First-principles data

According to r²SCAN+rVV10, trigonal RbMgInBr6 [P-31c] has an energy separation between the two highest valence bands of 0.00 eV.
According to r²SCAN+rVV10, orthorhombic K3NbSe4 [Pnma] has an energy separation between the two highest valence bands of 0.09 eV.
At the DFT (r2SCAN) level, trigonal AgHgAlF6 [P-31c] shows an energy separation between the two highest valence bands of 0.00 eV.
At the DFT (r2SCAN) level, rhombohedral Sr3Ga2(SeO3)6 [R-3c] shows an energy separation between the two highest valence bands of 0.00 eV.
At the DFT (r2SCAN) level, monoclinic K2Cd3O4 [C2/c] shows an energy separation between the two highest valence bands of 0.01 eV.
At the r²SCAN+rVV10 level, monoclinic C13H12ClNO [P2_1] shows an energy separation between the two highest valence bands of 0.00 eV.
According to r²SCAN+rVV10, C16H17NO5S [P-1] has an energy separation between the two highest valence bands of 0.12 eV.
At the DFT (r2SCAN) level, monoclinic NbSb3O8 [Pc] shows an energy separation between the two highest valence bands of 0.00 eV.
At the DFT (r2SCAN) level, monoclinic GaHfF5 [C2/c] shows an energy separation between the two highest valence bands of 0.57 eV.
At the DFT (r2SCAN) level, TlHgScF6 [P312] shows an energy separation between the two highest valence bands of 0.93 eV.
At the DFT (r2SCAN) level, CsLiP2O6 [Fdd2] shows an energy separation between the two highest valence bands of 0.00 eV.
According to DFT (r2SCAN), N-diniobium pentoxide [C2/m] has an energy separation between the two highest valence bands of 0.01 eV.
According to r²SCAN+rVV10, CeHg3Se2F6 [C2/m] has an energy separation between the two highest valence bands of 0.07 eV.
At the r²SCAN+rVV10 level, monoclinic CsNaMoS4 [P2_1/m] shows an energy separation between the two highest valence bands of 0.04 eV.
According to DFT (r2SCAN), tetragonal Li2BaZrF8 [I-4] has an energy separation between the two highest valence bands of 0.00 eV.
At the DFT (r2SCAN) level, SrSbF5 [Pbcm] shows an energy separation between the two highest valence bands of 0.00 eV.
According to r²SCAN+rVV10, C8H36N4O16P4 [P-1] has an energy separation between the two highest valence bands of 0.07 eV.
According to r²SCAN+rVV10, monoclinic KNa2Tl3Br6 [C2/m] has an energy separation between the two highest valence bands of 0.25 eV.
At the r²SCAN+rVV10 level, hexagonal aluminium monoselenide [P6_3/mmc] shows an energy separation between the two highest valence bands of 0.88 eV.
At the r²SCAN+rVV10 level, Sr3SnTe4 [P4/mmm] shows an energy separation between the two highest valence bands of 1.10 eV.
According to r²SCAN+rVV10, triclinic C10H13Cl3S2Se [P-1] has an energy separation between the two highest valence bands of 0.26 eV.
At the r²SCAN+rVV10 level, Cu2InAlTe4 [I-4] shows an energy separation between the two highest valence bands of 0.00 eV.
According to r²SCAN+rVV10, orthorhombic C3H7NO2 [P2_12_12_1] has an energy separation between the two highest valence bands of 0.00 eV.
According to r²SCAN+rVV10, C14H10CdN6Zn [Cccm] has an energy separation between the two highest valence bands of 0.00 eV.